Q: What does r²SCAN+U give for Co₄Nb₂O₉ (cobalt niobium oxide) in P3̄c1?
A: The closest Nb–O contact distance is 1.90 angstrom and the closest Co–O contact distance is 2.02 angstrom.

Task: estimate the r²SCAN+rVV10 result for Li(NH₃)I in Cmc2₁.
Answer: closest N–H contact distance 1.02 angstrom, closest Li–N contact distance 2.00 angstrom and closest Li–I contact distance 2.79 angstrom

Task: estimate the r²SCAN result for Cu₂MgSiS₄ in I4̄2m.
Answer: closest Si–S contact distance 2.14 angstrom, closest Cu–S contact distance 2.30 angstrom and closest Mg–S contact distance 2.46 angstrom

Task: estimate the r²SCAN result for BaCu₄TiO(PO₄)₄ in P42₁2.
Answer: closest P–O contact distance 1.53 angstrom, closest Ti–O contact distance 1.70 angstrom, closest Cu–O contact distance 1.91 angstrom and closest Ba–O contact distance 2.75 angstrom

Task: estimate the r²SCAN result for defect chalcopyrite zinc aluminum selenide.
Answer: closest Al–Se contact distance 2.40 angstrom and closest Zn–Se contact distance 2.47 angstrom

Q: What does r²SCAN give for Bi3Al5O12 in Ia-3d?
A: The closest Al–O contact distance is 1.78 angstrom and the closest Bi–O contact distance is 2.40 angstrom.

Task: estimate the r²SCAN result for Nd₂TiO₅ (neodymium titanium oxide) in Pnma.
Answer: closest Ti–O contact distance 1.77 angstrom and closest Nd–O contact distance 2.36 angstrom

Q: What does r²SCAN+U give for Sr₃CrO₅ (strontium chromium oxide) in I4/mcm?
A: The closest Cr–O contact distance is 1.76 angstrom and the closest Sr–O contact distance is 2.45 angstrom.

Q: What does r²SCAN+rVV10 give for tetragonal thallium monoselenide in I4/mcm?
A: The closest Tl–Se contact distance is 2.70 angstrom.

Task: estimate the r²SCAN result for Ba3Al4O9 in P-1.
Answer: closest Al–O contact distance 1.73 angstrom and closest Ba–O contact distance 2.48 angstrom

Task: estimate the r²SCAN+U result for vanadium(III) oxyfluoride (VOF) in Pmn2₁.
Answer: closest V–O contact distance 1.87 angstrom and closest V–F contact distance 2.07 angstrom

Q: What does r²SCAN give for CuScZrS₄ (copper scandium zirconium sulfide) in Imma?
A: The closest Cu–S contact distance is 2.30 angstrom, the closest Zr–S contact distance is 2.56 angstrom and the closest Sc–S contact distance is 2.57 angstrom.

Q: What does r²SCAN+rVV10 give for Zn₃Te₂Se in Cc?
A: The closest Zn–Se contact distance is 2.46 angstrom and the closest Zn–Te contact distance is 2.62 angstrom.

Q: What does r²SCAN give for La4Cu4O4Se3S in P4mm?
A: The closest Cu–S contact distance is 2.37 angstrom, the closest La–O contact distance is 2.37 angstrom and the closest Cu–Se contact distance is 2.52 angstrom.

Q: What does r²SCAN give for KLu3F10 in P63mc?
A: The closest Lu–F contact distance is 2.16 angstrom and the closest K–F contact distance is 2.69 angstrom.

Q: What does r²SCAN give for In₂WO₆ (indium tungsten oxide) in P4₂/mnm?
A: The closest W–O contact distance is 1.92 angstrom and the closest In–O contact distance is 2.13 angstrom.

Task: estimate the r²SCAN+U result for CeB₄O₆(OH)₂Cl in Cc.
Answer: closest H–O contact distance 0.97 angstrom, closest B–O contact distance 1.35 angstrom, closest H–Cl contact distance 2.29 angstrom and closest Ce–O contact distance 2.48 angstrom

Task: estimate the r²SCAN result for sodium hexachlororhodate(III) (Na₃RhCl₆) in P3̄1c.
Answer: closest Rh–Cl contact distance 2.36 angstrom and closest Na–Cl contact distance 2.75 angstrom

Q: What does r²SCAN give for CaFe₂P₂ (calcium iron phosphide) in I4/mmm?
A: The closest Fe–P contact distance is 2.26 angstrom and the closest Ca–P contact distance is 3.10 angstrom.

Task: estimate the r²SCAN result for cristobalite-type boron arsenate in I4̄.
Answer: closest B–O contact distance 1.47 angstrom and closest As–O contact distance 1.69 angstrom

Q: What does r²SCAN+U give for NaCrSi2O6 in C2/c?
A: The closest Si–O contact distance is 1.59 angstrom, the closest Cr–O contact distance is 1.95 angstrom and the closest Na–O contact distance is 2.37 angstrom.

Q: What does r²SCAN give for TlBiP₂S₆ in P2₁?
A: The closest P–S contact distance is 1.97 angstrom, the closest Bi–S contact distance is 2.74 angstrom and the closest Tl–S contact distance is 3.23 angstrom.

Q: What does r²SCAN give for Mg₂VN₃ (magnesium vanadium nitride) in Cmc2₁?
A: The closest V–N contact distance is 1.76 angstrom and the closest Mg–N contact distance is 2.07 angstrom.

Task: estimate the r²SCAN result for Sr₃Cu₂Fe₂O₅Se₂ in I4/mmm.
Answer: closest Fe–O contact distance 1.87 angstrom, closest Cu–Se contact distance 2.50 angstrom and closest Sr–O contact distance 2.53 angstrom

Q: What does r²SCAN+rVV10 give for Ge₂S₅ in P1̄?
A: The distance between nearest sulfur atoms is 2.05 angstrom and the closest Ge–S contact distance is 2.21 angstrom.

Task: estimate the r²SCAN result for LuBi₃O₆ (lutetium bismuth oxide) in R3̄.
Answer: closest Bi–O contact distance 2.12 angstrom and closest Lu–O contact distance 2.22 angstrom

Task: estimate the r²SCAN result for Ba₂LaSbO₆ in Pn3̄.
Answer: closest Sb–O contact distance 1.99 angstrom, closest La–O contact distance 2.36 angstrom and closest Ba–O contact distance 2.86 angstrom

Task: estimate the r²SCAN+U result for lithium vanadium pyrophosphate (LiVP₂O₇) in P2₁.
Answer: closest P–O contact distance 1.51 angstrom, closest Li–O contact distance 1.96 angstrom and closest V–O contact distance 1.96 angstrom

Task: estimate the r²SCAN+rVV10 result for CsPt2Se3 in R-3m.
Answer: closest Pt–Se contact distance 2.45 angstrom and closest Cs–Pt contact distance 3.55 angstrom

Q: What does r²SCAN give for NaCl-type thorium monosulfide?
A: The closest Th–S contact distance is 2.86 angstrom.

Q: What does r²SCAN+rVV10 give for Ru(SO₄)₂ in C2/m?
A: The closest S–O contact distance is 1.41 angstrom and the closest Ru–O contact distance is 1.96 angstrom.

Task: estimate the r²SCAN+U result for Gd₄Mo₄O₁₁ (gadolinium molybdenum oxide) in Pbam.
Answer: closest Mo–O contact distance 2.03 angstrom and closest Gd–O contact distance 2.28 angstrom